InGaZnO4 in P2/m, Al on Ga's site next to Si on Ga's site, Ga and Zn ordered in rows, charge +1, C1 but nearly Cs symmetry, local vibrational mode: the 5th highest of 6 / r²SCAN (remark: its lab check passed, but had no case like this) / isotope shift of the harmonic wavenumber (³⁰Si in place of ²⁸Si at the defect's Si) -4.2 cm-1 / isotope shift of the harmonic wavenumber (¹⁸O in place of ¹⁶O at an O 1.74 Å from the defect's Al) -23.7 cm-1
HCl adsorbed on α-cristobalite SiO2(101) with 4.9 OCH3 per nm², coverage 0.61 per nm², intact / r2SCAN+rVV10 / deformation energy of the surface 0.06 eV / deformation energy of the adsorbate 0.03 eV / interaction energy of the deformed adsorbate and surface -0.47 eV / nonlocal dispersion term of the adsorption energy -0.10 eV / zero-point energy change on adsorption 0.06 eV / highest harmonic wavenumber of the adsorbate 2381 cm-1